Calculated properties

We ran PBEsol on HSE06 geometries on Tc substituting for Ti in rutile (TiO₂) (charge +2, spin 1/2, about C2 symmetry, nucleus: Tc with 6 O at 1.74 to 2.12 Å, part of the defect and with the most spin) (remark: not checked against measurements) and found that its quadrupole coupling constant C_Q of ⁹⁹Tc is -55.7 MHz. When Tc substituting for Al in wurtzite AlN (charge +2, spin 1, about C3v symmetry, nucleus: Tc with 4 N at 1.89 to 1.94 Å, part of the defect and with the most spin) is calculated with HSE06 (remark: not checked against measurements), the quadrupole coupling constant C_Q of ⁹⁹Tc is -1.09 MHz and the EFG asymmetry (V_xx − V_yy)/V_zz is 0.00. We ran DD-PBE0 on HSE06 geometries on Tc substituting for Si in α-quartz SiO₂ (charge 0, spin 1/2, about C2 symmetry, nucleus: Tc with 4 O at 1.85 to 1.86 Å, part of the defect and with the most spin) (remark: not checked against measurements; the ground state is unsure) and found that its quadrupole coupling constant C_Q of ⁹⁹Tc is -6.77 MHz.